Simulation summary

transition-state theory on optB88-vdW//r²SCAN+rVV10 run on amorphous HfO2 with 6.7 OH per nm², reaction SiMe2(C2H4CF3)(NMe2) → SiMe2(C2H4CF3)* + NMe2* (SiMe2(C2H4CF3)(NMe2) = (dimethylamino)dimethyl(3,3,3-trifluoropropyl)silane), 1.19 nm² cell, gas at 10 Pa (remark: r2SCAN+rVV10 missed its lab check on sticking probabilities; one patch of a glass that a learned potential made; other bonds change too; the product can fall back, so it assumes a further step that takes 1 s; the saddle covers only part of the step; with estimated vibrations) finished: log10 of the net rate per site in s⁻¹, ignoring competing reactions (150 °C) = -9.5, log10 of the net rate per site in s⁻¹, ignoring competing reactions (250 °C) = -10.8, log10 of the net rate per site in s⁻¹, ignoring competing reactions (350 °C) = -11.8, log10 of the net rate per site in s⁻¹, ignoring competing reactions (450 °C) = -12.5
r²SCAN+rVV10 run on amorphous SiO2 with 4.1 Si-CH3 per nm², bis(cyclopentadienyl)ruthenium adsorbed, 1.45 nm² cell (remark: not checked against measurements; one patch of a glass that a learned potential made; the slab may have a lower form) finished: molecular adsorption energy (negative if bound) = -0.55 eV
RPBE//r²SCAN+rVV10 run on bare ruthenium(10-10), inhibitor layer of butanethiol (bound by BuSH → C4H9S* + ½ H2), surface cell area 0.92 nm² (remark: r2SCAN+rVV10 missed its lab check on layers' densities and losses; its electronic state is in doubt) finished: reaction energy per added molecule (from 0 to 1.1 per nm²) = -1.19 eV
optB88-vdW//r²SCAN+rVV10 run on clean TiN(100) surface, reaction CCTBA → Co2(CO)5(C6H10)* + CO* (CCTBA = dicobalt hexacarbonyl tert-butylacetylene) at a full inhibitor layer of butanethiol (bound by BuSH → C4H9S* + ½ H2; 5.6 per nm²), less one molecule per cell,, surface cell area 1.78 nm² (remark: not checked against measurements; from a constrained structure, not a true saddle; its electronic state is in doubt; the reference layer relaxed to a lower form) finished: activation barrier (from the adsorbed state) = 4.90 eV
transition-state theory on optB88-vdW//r²SCAN+rVV10 run on bare W(110), reaction Hf(MeCp)2Me2 → C14H19Hf* + H* (by C-H scission; Hf(MeCp)2Me2 = dimethylbis(methylcyclopentadienyl)hafnium) at a full inhibitor layer of bis(dimethylamino)dimethylsilane (bound by SiMe2(NMe2)2 → SiC4H12N* + C2H6N*; 1.3 per nm²), less one molecule per cell,, 1.48 nm² cell, gas at 10 Pa (remark: not checked against measurements; a higher saddle may lie on the way; with estimated vibrations) finished: Arrhenius activation energy of the reaction from the adsorbed state (250 °C) = 0.26 eV, log10 of the rate constant of the reaction from the adsorbed state in s⁻¹ (250 °C) = 10.6, log10 of the reverse rate constant in s⁻¹ (250 °C) = 4.0, log10 of the reaction probability per collision (250 °C) = 0.0